Simulation summary

an isolated Ca⁰–Os⁰ atom pair (lowest electronic state found, spin-unrestricted) was studied in scalar-relativistic r2SCAN, where its expectation value of S² at a separation of 0.3 Å equals 0.00, its expectation value of S² at a separation of 0.35 Å equals 0.00, its expectation value of S² at a separation of 0.4 Å equals 0.00, its expectation value of S² at a separation of 0.45 Å equals 0.00, its expectation value of S² at a separation of 0.5 Å equals 0.00 and its expectation value of S² at a separation of 0.6 Å equals 0.00.

an isolated Cl⁰–Bi⁰ atom pair (lowest electronic state found, spin-unrestricted) was studied in scalar-relativistic r2SCAN, where its expectation value of S² at a separation of 2.2 Å equals 2.01.